Calculated properties

GFN1-xTB (tight binding) predicts that Ti3MoS8 (titanium molybdenum sulfide) (P-6m2) (under uniaxial strain of +1.6% in the [11-20] direction) has an electronic density of states near the Fermi level (within about 0.4 eV) of 0.553 states/eV per atom, a strain energy per atom of 1.641 meV/atom and a longitudinal stress in uniaxial tension (+) or compression (−) of 1.695 GPa.